Computed values

diamond cubic Si [Fd-3m], S on Si's site, neutral | DFT (r2SCAN) (remark: rough, as its electronic state depends on the k-points) | displacement of S from the lattice site: 0.01 Å